First-principles data

Cd7ZnS8 in P3m1, +1.6% biaxial strain in the (11-20) plane, other dimensions held; PET-OMat-S (machine-learned potential); energy relative to the unstrained structure: 4.837 meV per atom; average in-plane stress (tensile positive): 1.849 GPa
orthorhombic Li4Mg2SiSn in Cmm2, +1% uniaxial deformation along [001]; DFT (PBEsol); energy relative to the unstrained structure: 0.198 meV per atom; σ (uniaxial, tension positive): 0.418 GPa
monoclinic CdZnCl4 in C2/m, [010]–[001] shear strain: +3%; MACE-MPA-0+D3(BJ) (machine-learned potential); energy relative to the unstrained structure: 1.279 meV per atom; τ: 0.594 GPa
Al3GaAs4 in P-43m, -2.25% biaxial strain in the (111) plane; r2SCAN meta-GGA; energy relative to the unstrained structure: 13.19 meV per atom; average in-plane stress (tensile positive): -4.189 GPa